Computed values

[RPBE//rev-vdW-DF2] reaction (Cp)* → CHCHCHCHCH* on Rh(111) precovered with 9.9 O per nm², 1.01 nm² cell (remark: the layer rearranges into a higher form than its reference, and a lower one may exist; the search may have missed a lower arrangement of the layer): energy barrier for the surface reaction from the adsorbed initial state = 1.67 eV, reverse activation barrier from the adsorbed product = 0.07 eV, transition-state destabilization relative to the clean surface, both energies referenced to the gas (positive = less stable) = 2.19 eV
[optB88-vdW//rev-vdW-DF2] Co(cyclo[C(CHCH3)CHCHCHCH])* dissociation on Si-terminated CoSi2(111) (forming Co* + cyclo[C(CHCH3)CHCHCHCH]*) (remark: the same calculation in rev-vdW-DF2 missed its lab check; the program warned about an electronic state): energy barrier for the surface reaction from the adsorbed initial state = 1.30 eV
[r2SCAN+rVV10//rev-vdW-DF2] bond scission of adsorbed BH2Cl that gives BHCl* and H* on molybdenum (110) (remark: the same calculation in rev-vdW-DF2 missed its lab check): energy barrier for the surface reaction from the adsorbed initial state = 0.50 eV, TS energy vs. gas-phase reactant = -2.47 eV
[optB88-vdW//rev-vdW-DF2] decomposition CH3CH2CH2* → CH3CHCH2* + H* over MnP-structured RhSi (011), Si termination, axes b < a < c (remark: the same calculation in rev-vdW-DF2 missed its lab check): energy barrier for the surface reaction from the adsorbed initial state = 1.27 eV
[rev-vdW-DF2] reaction Ti(C2H4)Br3* → TiBr3* + C2H4* on Al-terminated γ-TiAl(110) (remark: this method missed its lab check): energy barrier for the surface reaction from the adsorbed initial state = 0.54 eV
[r2SCAN+rVV10//rev-vdW-DF2] the reaction Ru(CH3)* → Ru* + CH3* on Ru(0001) (remark: the same calculation in rev-vdW-DF2 missed its lab check): energy barrier for the surface reaction from the adsorbed initial state = 0.54 eV
[RPBE//rev-vdW-DF2] dissociation of SiHCl2* into SiHCl* and Cl* on Si-terminated hexagonal MoSi2(10-11): energy barrier for the surface reaction from the adsorbed initial state = 0.08 eV
[RPBE//rev-vdW-DF2] reaction Mo((CH3)3CN)(N(CH3)2)* → Mo((CH3)3CN)* + N(CH3)2* on Si-terminated Mo3Si(110): energy barrier for the surface reaction from the adsorbed initial state = 1.11 eV
[optB88-vdW//rev-vdW-DF2] SiCl2I2_ads → SiClI2_ads + Cl_ads on silicon-terminated tetragonal WSi2(112) (remark: the same calculation in rev-vdW-DF2 missed its lab check; an adsorbate has partly split; further bonds break past the saddle): energy barrier for the surface reaction from the adsorbed initial state = 0.82 eV
[rev-vdW-DF2] elementary step CCC* → C2* + C* on CoSi(100) with mixed Co/Si termination (remark: this method missed its lab check): energy barrier for the surface reaction from the adsorbed initial state = 1.27 eV
[rev-vdW-DF2] P2* → 2 P* on Al/Rh-terminated RhAl(110) (remark: this method missed its lab check; an adsorbate's atoms are at most weakly bonded to each other): energy barrier for the surface reaction from the adsorbed initial state = 0.82 eV
[optB88-vdW//rev-vdW-DF2] chlorine loss from adsorbed SiH2Cl2 (SiH2Cl2* → SiH2Cl* + Cl*) on the Si/Ti-terminated C54-TiSi2(131) slab with bulk axes a < b < c (remark: the same calculation in rev-vdW-DF2 missed its lab check; it probably has a faster way to split): energy barrier for the surface reaction from the adsorbed initial state = 0.31 eV, TS energy vs. gas-phase reactant = -1.27 eV
[r2SCAN+rVV10//rev-vdW-DF2] reaction Ir(CH2CHCHCH2)(Cp)* → Ir(cyclo[CCHCHCHCH])(CH2CHCHCH2)* + H* on Ir(211) (remark: the same calculation in rev-vdW-DF2 missed its lab check; the barrier may be far too high, as the path may not begin at the reactant's lowest pose; DFT didn't follow the whole path): energy barrier for the surface reaction from the adsorbed initial state = 1.03 eV, TS energy vs. gas-phase reactant = -4.08 eV
[RPBE//rev-vdW-DF2] reaction Al(N(CH3)2)2(iPr-amd)* → Al(N(CH3)2)(iPr-amd)* + N(CH3)2* on Al/Co-terminated CoAl(110), iPr-amd: N,N'-diisopropylacetamidinate (remark: the reactant is unbound in this method, so this means little): energy barrier for the surface reaction from the adsorbed initial state = 0.55 eV
[rev-vdW-DF2] the reaction Ru(tmm)(CO)3* → Ru(tmm)(CO)2* + CO* on Al-terminated RuAl(100), tmm: trimethylenemethane (remark: this method missed its lab check; DFT didn't follow the whole path): energy barrier for the surface reaction from the adsorbed initial state = 0.36 eV, TS energy vs. gas-phase reactant = -1.17 eV
[rev-vdW-DF2] HCO* → CH* + O* on Al/Ir-terminated IrAl(110) (remark: this method missed its lab check): energy barrier for the surface reaction from the adsorbed initial state = 1.07 eV